First-principles data

magnesium ferrite (space group R3m, No. 160) by r²SCAN => density 4.50 g/cm³, energy above competing phases 54 meV/atom, cohesive energy 5.23 eV/atom [expt.: MgFe2O4 (spinel, Fd-3m): density 4.51 g/cm³]